Simulation summary

Q: What does DFT-PBE give for Nb2CN [P4/mmm] (+1.5% axial strain in the [100] direction)?
A: The volume is 11 Å³ per atom.

Q: What does PBE+U+D3(BJ)-ATM give for shcherbinaite (V2O5)?
A: The theoretical band gap is 2.4 eV.
Experimentally, it has a band gap of 2.24 eV (orthorhombic, semiconducting state, below transition temperature).

Task: estimate the GFN1-xTB (tight binding) result for Ti3TaSe8 [P-3m1] (remark: doubtful: it relaxed to a cell whose proportions differ from the given one's by over 8%; without LO-TO splitting).
Answer: top optical phonon 269 cm⁻¹

Task: estimate the DFT (LDA) result for AlMo6Ge [Pm-3].
Answer: volume 15 Å³ per atom

Task: estimate the optB88-vdW result for AgBa2Sb [Fm-3m] (+3% (001) biaxial strain, out-of-plane dimension fixed) (remark: without LO-TO splitting).
Answer: top optical phonon 83 cm⁻¹

Task: estimate the DFT-r2SCAN result for NiPt5Ge3Si [Amm2].
Answer: density of states within about 0.2 eV of the Fermi level 0.386 states/eV per atom

Task: estimate the DFT-r2SCAN result for GeSc2S2Te2 [I-4m2].
Answer: density 4.530 g/cm³, mean distance to the nearest neighbour 2.720 Å, lattice constant a 5.547 Å, lattice constant c 11.48 Å and mean distance from the Sc site to its 6 nearest neighbours 2.763 Å

Q: What does rigid-ion Morse (force field) give for ZrGeO4 [Cmmm]?
A: The bulk modulus is 275 GPa.
Experiment gives ZrGeO4 (I41/a) a bulk modulus of 238 GPa.

Task: estimate the DFT-PBEsol result for ZrWMo [Imma] (+1% biaxial strain in the (001) plane, other dimensions held).
Answer: mean distance to the nearest neighbour 2.834 Å, shortest distance from Mo to its first shell of neighbours 2.684 Å and longest distance from Mo to its first shell of neighbours 2.685 Å

Q: What does PET-MAD-S 1.6 (machine-learned potential) give for GeSi2 [C2/m] (under biaxial strain of +3% in the (001) plane)?
A: The energy relative to the unstrained cell is 17.43 meV/atom and the mean in-plane stress, positive in tension is 4.350 GPa.

Q: What does DFT-PBEsol give for AlB2-type ScB2 [P6/mmm]?
A: The density is 3.749 g/cm³, the mean distance to the nearest neighbour is 2.039 Å, the lattice constant a is 3.126 Å, the lattice constant c is 3.484 Å and the mean distance from the Sc site to its 12 nearest neighbours is 2.508 Å.
Experiment gives it a density of 3.65 g/cm³ and a = 3.148 Å (AlB2 type, X-ray powder diffraction).

Q: What does DFT-PBE give for Al2O3 [Pna21] (+2% biaxial strain in the (001) plane)?
A: The hole mass (harmonic mean over directions) is 1.402 m_e.

Task: estimate the PET-OMAD-S (machine-learned potential) result for Zn4S3Se [P3m1] (+1.5% biaxial strain in the (0001) plane).
Answer: energy relative to the unstrained cell 4.025 meV/atom and mean in-plane stress, positive in tension 2.110 GPa

Task: estimate the DFT-r2SCAN result for AlBAs2 [C2/m] (remark: doubtful: it includes the strain energy of another functional's geometry).
Answer: energy of formation -0.1 eV per atom

Q: What does GW (G0W0@PBE) give for ordered Hf0.5Zr0.5O2 [P-4m2] (+1.6% axial strain in the [110] direction)?
A: The theoretical band gap is 5.7 eV.

Task: estimate the SevenNet-0 (machine-learned potential) result for Ni8CoFe2Mn [C2/m] (remark: without LO-TO splitting).
Answer: top optical phonon 290 cm⁻¹